| crystal | symmetry | case | functional | remark | result |
|---|---|---|---|---|---|
| clean Mo(110) | - | C atom (bonded to N and 3 C; one of 2 alike) of intact adsorbed SiH2(NHtBu)2, areal coverage of 0.65 per square nanometer | PBEsol ΔSCF on r²SCAN+rVV10 geometries | its lab check passed, but had no case like this; at best metastable, as a reacted form is lower | BE(C 1s) relative to the Fermi edge with single-line experimental calibration 286.51 eV |
| hexagonal lanthanum(III) oxide | - | interstitial Pt (Pt_i) diffusion, path: the lowest for long-range travel within one plane, charge +2 | DFT (r2SCAN) | a rival form or path lies close; not checked against measurements | activation energy for migration under hydrostatic strain, volume change -1.5% 1.928 eV; activation energy for migration under hydrostatic strain, volume change +1.5% 1.863 eV; Em at -2% biaxial (001) in-plane strain 1.821 eV; Em at +2% biaxial (001) in-plane strain 1.873 eV; diffusion barrier for the most favourable orientation under uniaxial [100] loading, strain -1% 1.849 eV; diffusion barrier for the most favourable orientation under uniaxial [100] loading, strain +1% 1.858 eV |
| O-deficient site (V_O) with 2 H added, close to the a-Al2O3/a-SiO2 interface | - | in the amorphous SiO2, 1.7 Å away from interface 1 | TASK | one site in one model; the same calculation in HSE06 missed its lab check | Et − Ev (+2/0), a-Al2O3 3.23 eV |
| rutile-phase TiO2 containing 4 Zn and 8 Ta in place of Ti atoms per 12 formula units | - | lowest-energy arrangement found, stress-free relaxation, SG P42/mnm, a ≤ b per the ideal rutile cell, single domain at 0 K with strain fixed | r²SCAN+rVV10 with PBEsol's Born charges and ε∞ | this method missed its lab check; undoped rutile TiO2 comes out much too soft | εr along b between E = −1 and +1 MV/cm 36.7; induced dipole moment per unit volume along b in a 1 MV/cm field 3.16 μC/cm²; energy-storage density W at E = 1 MV/cm (E ∥ b) 1.53 J/cm³ |
| bare monoclinic HfO2(001) | - | surface O atom (bonded to 2 Hf, and to Si of the adsorbate; 0.2 Å below the adsorbate-free surface's top heavy atom; one of 2 alike) beside intact adsorbed Si2Cl6, coverage 0.95 per nm² | PBEsol ΔSCF on r²SCAN+rVV10 geometries | its lab check passed, but had no case like this; the surface is metastable, as it has a lower form; at best metastable, as a reacted form is lower | O 1s binding energy (referenced to the vacuum level of the adsorbate-free surface, calibrated to one measured line) 535.90 eV; O 1s BE shift from the substrate signal -0.29 eV |
| polar o-phase (Pca21) HfO2 (001) layer between two grounded Si-terminated WSi2 (001) contacts | - | 8 cation planes thick, tetragonal WSi2 strained to fit the film, abrupt single-domain model, polarization counted from cubic fluorite, polarized from bottom to top, with one O moved from the film's outermost layer into the electrode at the top interface, one per 52 Å², neutral cell, planes counted from the interface that the polarization points away from | r²SCAN+rVV10 | not checked against measurements | mean Bader charge per cation in cation plane 7 2.65 e; mean Bader charge per cation in cation plane 8 2.26 e |
| reaction IrCp(CO)2* → Ir(cyclo[CCHCHCHCH])(CO)2* + H* on Ir(100) | - | - | optB88-vdW//rev-vdW-DF2 | the same calculation in rev-vdW-DF2 missed its lab check; it probably has a faster way to split | ETS relative to the gas-phase reactant -3.76 eV |
| interstitial Cu in Si-rich a-SiN:H (13 at.% H) | - | +1 charge state, average over supercells | r²SCAN+rVV10 on r²SCAN geometries | not checked against measurements; the glass is a bond-switching model; a lower path may be missing | barrier to diffuse 10 Å from its lowest-energy site 1.56 eV |
| hexagonal gallium(III) nitride | - | Ca replacing Ga complexed with Mn replacing Ga, charge 0, spin 3/2, about Cs symmetry, nucleus: Ga with 4 N at 1.93 to 1.95 Å, 3.23 Å from the atom with the most spin, mean of 2 alike | hybrid DFT (HSE06) | - | net spin within the atom's Voronoi cell 0.013 electrons; net s-electron spin within the atom's projector augmented-wave sphere 0.003 electrons; p contribution to the site's PAW-sphere spin magnetisation 0.007 electrons; d-projected spin magnetization within the atom's PAW sphere 0.003 electrons |
| acid hydrolysis of the Zn–S bond in the ZnS cluster model Zn(OH)(H2O)2-SH by aqueous H3O⁺ | - | hydrolysis in 1 M etchant with 3 extra explicit solvent waters | LC-ωPBE-D3(BJ)/SMD//B3LYP-D4 | this method missed its lab check; the metal has fewer neighbors than in many solids, so may react far more easily than its film; the metal may hold too few waters; ωB97M-V's barriers on metals are below measured ones | Gibbs free energy barrier at 25 °C (largest rise from the reactants or any preceding minimum) 65.0 kJ mol⁻¹; log10 of the Eyring rate constant per bond (s⁻¹) at 25 °C and 1 M etchant 1.4 |
| *SiH2F → *SiHF + *H on the Co/Si-terminated CoSi2(110) facet | - | - | harmonic transition-state theory on r²SCAN+rVV10//rev-vdW-DF2 | the same calculation in rev-vdW-DF2 missed its lab check on barriers | base-10 logarithm of the forward reaction rate constant in s⁻¹ at 200 °C 12.0; base-10 logarithm of the forward reaction rate constant in s⁻¹ at 300 °C 12.2; base-10 logarithm of the forward reaction rate constant in s⁻¹ at 400 °C 12.4; log10 of the reverse rate coefficient in s⁻¹ per surface site at 300 °C, for unit coverages of the reacting species 12.0 |
| clean (100) surface of TiN | - | C atom (in C3H8N; bonded to 3 H and N) of the adsorbed product of the step Hf(NEtMe)4 → Hf(NEtMe)3* + NEtMe*, areal coverage of 0.86 per square nanometer | RPBE ΔSCF on r²SCAN+rVV10 geometries | not checked against measurements; the product may have lower forms; the hole is probably overscreened in this small cell | core-level C 1s binding-energy shift (relative to C bonded to 3 H and N in gaseous Hf(NEtMe)4, a mean over 4 such atoms, after adding the adsorbate-free surface's work function) -1.91 eV |
| wz-GaN:Be,Si with 4.17% Be and 4.17% Si as percentages of all cation sites | - | 0 GPa, Ga44Be2Si2N48 quasirandom supercell, single configuration | HSE06 on r²SCAN+rVV10 geometries | this method missed its lab check | theoretical energy band gap (counting any defect levels) 3.36 eV |
| a-InGaO (In:Ga = 1:5) | - | O atom (bonded to 3 Ga at 1.87 to 1.96 Å), quenched, defect-free, sample ID 6 | LAK on r²SCAN geometries | such values missed their lab check; a learned potential made the glass | electric quadrupole coupling constant C_Q of the O-17 nucleus 4.61 MHz |
| first transition state for cleavage of the Sn–O bond in the SnO2 cluster model Sn(OH)3-OSn(OH)3 by HF2⁻ in aqueous solution | - | 6 further explicit waters, etchant at 1 mol/L, a path on which the metal first binds the new group; at this point: Sn-F forms and H transfer | B3LYP-D4/C-PCM | - | Sn-O bond distance (bond to the leaving group) 2.140 Å; imaginary-mode frequency νi (magnitude) 44 cm-1; Sn···F distance for the bond being formed 3.236 Å; forming bond–leaving group bond angle 87 deg |
| the reaction AlH3(N(CH3)3)* → AlH2(N(CH3)3)* + H* on Al-terminated RuAl(100) precovered with 1.9 dmbd per nm² | - | 1.61 nm² cell, dmbd: 2,3-dimethylbutadiene | harmonic transition-state theory on rev-vdW-DF2 | this method missed its lab check on clean surfaces' barriers; may be too fast, as any rise to the separated fragments isn't counted | base-10 logarithm of the forward reaction rate constant in s⁻¹ at 200 °C 1.7; base-10 logarithm of the forward reaction rate constant in s⁻¹ at 300 °C 3.7; base-10 logarithm of the forward reaction rate constant in s⁻¹ at 400 °C 5.2; log10 of the reactive uptake coefficient at 300 °C, excluding site blocking by the layer 0.0 |
| clean Ru(0001) | - | band of the scissor of CH2 bonded to C and Zn (one mode per cell) at the reacting site before the step ZnEt* → Zn* + Et* (earlier: ZnEt2 dissociates at its bond to Et), slab model with a cell area of 1.0 nm² | rev-vdW-DF2 | not checked against measurements | infrared intensity I⊥ (per cell, field perpendicular to the surface plane) 0.2 km/mol |
| vacuum-separated ZrO2 (001) slab containing 6 cation layers and constructed from the monoclinic structure (space group P21/c) | - | 2×1 supercell, non-passivated, 2 Al_Zr and 1 V_O in each 54 Å² cell, dopants placed in the outermost cation layer | r²SCAN on r²SCAN+rVV10 geometries | not checked against measurements | dopant solution energy with corundum Al2O3 and monoclinic ZrO2 as reservoirs 0.268 eV per Al; ΔE_vac(doped) − ΔE_vac(undoped) with ΔE_vac taken as dopant-side face minus far face 0.03 eV |
| TiSi2 | Cmcm | He trapped at a vacancy of Si, the lowest of the inequivalent Si sites, He next to 6 Ti and 6 Si | DFT (r2SCAN) | - | ħω_min of the three He normal modes (frozen host) 38 meV; He vibrational energy ħω (middle of three modes, frozen host lattice) 57 meV; highest He vibrational frequency ħω in the rigid-lattice approximation 64 meV |
| polar Pca2₁ ZrO2 with cation-site fractions of 6.25% Sr and 12.5% Ta | - | stress-free boundary conditions, one quasirandom Zr26Ta4Sr2O64 simulation cell, whole-cell polarization switching that swaps polar and spacer layers | r²SCAN+rVV10 | not checked against measurements | relative energy of the reversed state (initial state = 0, dopants not redistributed) 4.9 meV per formula unit; Ps = ΔP/2 along the c axis 49.1 μC/cm² |
| RhCl(PF3)2* → RhCl(PF3)* + PF3* on CH3-precovered Rh(211) (7.9 CH3/nm²) | - | periodic surface cell of 1.78 square nanometres | r²SCAN+rVV10//rev-vdW-DF2 | the same calculation in rev-vdW-DF2 missed its lab check on clean surfaces' barriers; the layer rearranges into a higher form than its reference, and a lower one may exist; a pose with a barely broken bond is lower; an adsorbed state may be short-lived; the search may have missed a lower arrangement of the layer; only an estimate, as no saddle converged; the slab's lower magnetic state isn't used | reaction barrier measured from the adsorbed reactant 0.12 eV |
| single H atom inserted into amorphous Ta50C25N25 | - | one cell, lowest-energy site, neighbours Ta 1.95 Å, Ta 1.96 Å, C 2.51 Å, zero-point energy not included | PBEsol on rescaled r²SCAN geometries | not checked against measurements; a learned potential made the glass | incorporation energy per atom at the most stable site (H2 gas reference) -0.44 eV |
| tungsten semicarbide | P-31m | Sn replacing W | DFT (r2SCAN) | - | Bader charge on Sn 0.84 e; Sn site moment, m(Sn) 0 μ_B; relaxation volume 5.1 Å^3; d_min(Sn-C) 2.26 Å; d_min(Sn-W) 2.84 Å |
| AlAs (F-43m) with Si on 3.12% of the As sites (6.8×10²⁰ cm⁻³) | - | periodic array of neutral dopants, at the undoped r2SCAN lattice, no spin-orbit coupling | HSE06 on r²SCAN geometries | not checked against measurements | penetration of the Fermi level into the valence band 0.126 eV; distance of the Fermi level below the bottom of the conduction band 2.069 eV |